Computed values

Calculations on SnRu₄Zr₂Ge (P4/mmm, #123) (temperature: 300) with r2SCAN+rVV10 (remark: without scattering by electrons) yield a maximum directional lattice thermal conductivity at 300 K from the Boltzmann transport equation with r2SCAN of 17.29 W m-1 K-1, a κL (avg., isotopically pure, 300 K, r2SCAN-BTE) of 20.88 W m-1 K-1, an a-axis lattice thermal conductivity at 300 K (r2SCAN, phonon BTE) of 17.29 W m-1 K-1, a r2SCAN lattice thermal conductivity κL in the b direction at 300 K from the phonon Boltzmann equation of 17.29 W m-1 K-1 and a c-axis κ_lat at 300 K from first-principles Boltzmann transport (r²SCAN) of 16.93 W m-1 K-1.
With DFT-r2SCAN, we obtain for Al₂LiF₇ (C2/c, #15) (temperature: 300, grain: 20) a maximum directional lattice thermal conductivity at 300 K from the Boltzmann transport equation with r2SCAN of 6.09 W m-1 K-1, a κL (avg., isotopically pure, 300 K, r2SCAN-BTE) of 3.91 W m-1 K-1, a four-phonon scattering fraction for heat-carrying modes at 300 K from the Boltzmann transport equation with r2SCAN of 17.4 %, a Λ50 at 300 K (phonon BTE, r2SCAN) of 7.1 nm, an a-axis lattice thermal conductivity at 300 K (r2SCAN, phonon BTE) of 1.73 W m-1 K-1 and a r2SCAN lattice thermal conductivity κL in the b direction at 300 K from the phonon Boltzmann equation of 3.93 W m-1 K-1.
With DFT-r2SCAN, we obtain for Sc₂PtB₃C₃Bi (R3, #146) (temperature: 300) a maximum directional lattice thermal conductivity at 300 K from the Boltzmann transport equation with r2SCAN of 25.19 W m-1 K-1, a κL (avg., isotopically pure, 300 K, r2SCAN-BTE) of 21.99 W m-1 K-1, a four-phonon scattering fraction for heat-carrying modes at 300 K from the Boltzmann transport equation with r2SCAN of 5.4 %, a Λ50 at 300 K (phonon BTE, r2SCAN) of 24.0 nm, an a-axis lattice thermal conductivity at 300 K (r2SCAN, phonon BTE) of 25.19 W m-1 K-1 and a r2SCAN lattice thermal conductivity κL in the b direction at 300 K from the phonon Boltzmann equation of 25.19 W m-1 K-1.
Calculations on BeGeS₂Cl₂ (I4₁/a, #88) (temperature: 300) with DFT-r2SCAN yield a maximum directional lattice thermal conductivity at 300 K from the Boltzmann transport equation with r2SCAN of 1.06 W m-1 K-1, a κL (avg., isotopically pure, 300 K, r2SCAN-BTE) of 1.00 W m-1 K-1, a four-phonon scattering fraction for heat-carrying modes at 300 K from the Boltzmann transport equation with r2SCAN of 17.0 %, a Λ50 at 300 K (phonon BTE, r2SCAN) of 20.5 nm, an a-axis lattice thermal conductivity at 300 K (r2SCAN, phonon BTE) of 1.06 W m-1 K-1 and a r2SCAN lattice thermal conductivity κL in the b direction at 300 K from the phonon Boltzmann equation of 1.06 W m-1 K-1.
With DFT-r2SCAN, we obtain for B1 calcium polonide (temperature: 300) a maximum directional lattice thermal conductivity at 300 K from the Boltzmann transport equation with r2SCAN of 7.99 W m-1 K-1, a κL (avg., isotopically pure, 300 K, r2SCAN-BTE) of 8.01 W m-1 K-1, a four-phonon scattering fraction for heat-carrying modes at 300 K from the Boltzmann transport equation with r2SCAN of 19.7 %, a Λ50 at 300 K (phonon BTE, r2SCAN) of 71.4 nm, an a-axis lattice thermal conductivity at 300 K (r2SCAN, phonon BTE) of 7.99 W m-1 K-1 and a r2SCAN lattice thermal conductivity κL in the b direction at 300 K from the phonon Boltzmann equation of 7.99 W m-1 K-1.
With DFT-r2SCAN, we obtain for SnAl₂Te (I4̄2d, #122) (temperature: 300) a maximum directional lattice thermal conductivity at 300 K from the Boltzmann transport equation with r2SCAN of 19.42 W m-1 K-1, a κL (avg., isotopically pure, 300 K, r2SCAN-BTE) of 19.71 W m-1 K-1, a four-phonon scattering fraction for heat-carrying modes at 300 K from the Boltzmann transport equation with r2SCAN of 13.0 %, a Λ50 at 300 K (phonon BTE, r2SCAN) of 255.0 nm, an a-axis lattice thermal conductivity at 300 K (r2SCAN, phonon BTE) of 19.42 W m-1 K-1 and a r2SCAN lattice thermal conductivity κL in the b direction at 300 K from the phonon Boltzmann equation of 19.42 W m-1 K-1.
Calculations on GaGeP (P3m1, #156) (temperature: 300) with DFT-r2SCAN yield a maximum directional lattice thermal conductivity at 300 K from the Boltzmann transport equation with r2SCAN of 48.14 W m-1 K-1, a κL (avg., isotopically pure, 300 K, r2SCAN-BTE) of 49.44 W m-1 K-1, a four-phonon scattering fraction for heat-carrying modes at 300 K from the Boltzmann transport equation with r2SCAN of 8.0 %, a Λ50 at 300 K (phonon BTE, r2SCAN) of 318.7 nm, an a-axis lattice thermal conductivity at 300 K (r2SCAN, phonon BTE) of 48.14 W m-1 K-1 and a r2SCAN lattice thermal conductivity κL in the b direction at 300 K from the phonon Boltzmann equation of 48.14 W m-1 K-1.
Calculations on W₃HfO₈ (P3m1, #156) (temperature: 300) with DFT-r2SCAN yield a maximum directional lattice thermal conductivity at 300 K from the Boltzmann transport equation with r2SCAN of 16.62 W m-1 K-1, a κL (avg., isotopically pure, 300 K, r2SCAN-BTE) of 15.11 W m-1 K-1, a four-phonon scattering fraction for heat-carrying modes at 300 K from the Boltzmann transport equation with r2SCAN of 2.8 %, a Λ50 at 300 K (phonon BTE, r2SCAN) of 97.6 nm, an a-axis lattice thermal conductivity at 300 K (r2SCAN, phonon BTE) of 16.62 W m-1 K-1 and a r2SCAN lattice thermal conductivity κL in the b direction at 300 K from the phonon Boltzmann equation of 16.62 W m-1 K-1.
Calculations on Mg7SiN6 (Ibam) with DFT-r2SCAN yield a maximum directional lattice thermal conductivity at 300 K from the Boltzmann transport equation with r2SCAN of 8.91 W m-1 K-1.
Calculations on Be₂La₂SiO₇ (P2₁, #4) with DFT-r2SCAN yield a maximum directional lattice thermal conductivity at 300 K from the Boltzmann transport equation with r2SCAN of 4.23 W m-1 K-1.
With DFT-r2SCAN, we obtain for SnZnCs₂ (Cmcm, #63) (temperature: 300) a maximum directional lattice thermal conductivity at 300 K from the Boltzmann transport equation with r2SCAN of 0.57 W m-1 K-1, a κL (avg., isotopically pure, 300 K, r2SCAN-BTE) of 0.52 W m-1 K-1, a four-phonon scattering fraction for heat-carrying modes at 300 K from the Boltzmann transport equation with r2SCAN of 17.0 %, a Λ50 at 300 K (phonon BTE, r2SCAN) of 6.0 nm, an a-axis lattice thermal conductivity at 300 K (r2SCAN, phonon BTE) of 0.55 W m-1 K-1 and a r2SCAN lattice thermal conductivity κL in the b direction at 300 K from the phonon Boltzmann equation of 0.43 W m-1 K-1.
Calculations on MoIn₆O₁₂ (R3̄, #148) (temperature: 300) with DFT-r2SCAN yield a maximum directional lattice thermal conductivity at 300 K from the Boltzmann transport equation with r2SCAN of 2.38 W m-1 K-1, a four-phonon scattering fraction for heat-carrying modes at 300 K from the Boltzmann transport equation with r2SCAN of 12.0 %, a Λ50 at 300 K (phonon BTE, r2SCAN) of 9.9 nm, an a-axis lattice thermal conductivity at 300 K (r2SCAN, phonon BTE) of 1.97 W m-1 K-1, a r2SCAN lattice thermal conductivity κL in the b direction at 300 K from the phonon Boltzmann equation of 1.97 W m-1 K-1 and a c-axis κ_lat at 300 K from first-principles Boltzmann transport (r²SCAN) of 2.38 W m-1 K-1.